Calculated properties

GW (G0W0@r²SCAN) gives antifluorite Mg₂Si (start: r²SCAN) a calculated band gap of 0.78 eV. When Mg2Si (Fm-3m) is measured, the band gap is 0.77 eV (antifluorite, 0 K, indirect).

TASK gives Sr3Nb4O12 (Im-3) a calculated band gap of 0.00 eV.

r²SCANh predicts that PdCd7Si8As4P12 (P1) has a calculated band gap of 0.46 eV.

r²SCAN0 gives hexagonal BaHfSi₃O₉ (P6̄c2) a calculated band gap of 7.54 eV.

r²SCAN+rVV10 predicts that Ag2HgGeTe2S2 (C2) has a calculated band gap of 0.41 eV.

HSE gives rhombohedral ZnS₂O₆F₂ (R3̄) a calculated band gap of 7.32 eV.

HSE predicts that rhombohedral Na₃SmCl₆ (sodium samarium chloride) (R3) (remark: 4f levels left out) has a calculated band gap of 6.59 eV.

r²SCAN predicts that rhombohedral Tm-Pt compound Tm₄Pt₃ (R3̄) (remark: 4f levels left out) has a calculated band gap of 0.00 eV.

r²SCAN predicts that monoclinic Zr-Pd-Ga compound Zr₂PdGa₃ (Cm) has a calculated band gap of 0.00 eV.

HSE06 with spin-orbit coupling predicts that orthorhombic LiTl₂NbS₄ (lithium thallium niobium sulfide) (Fddd) has a calculated band gap of 2.74 eV.

HSE gives Sc7IrMo12O48 (P1) a calculated band gap of 3.20 eV.

G0W0 with spin-orbit coupling gives monoclinic Li₂Sn₂S₃ (lithium tin sulfide) (C2/c) a calculated band gap of 1.14 eV.